Calculated properties

Pd segregated at the Σ5 (310)[001] symmetric tilt grain boundary in fcc Ir, solute at its minimum-energy site, area per solute 0.94 nm²; r2SCAN; shortest Pd–Ir interatomic distance involving the solute: 2.75 Å; q_Bader of the Pd solute: 0.09 e; Pd solute Voronoi volume: 17.2 Å³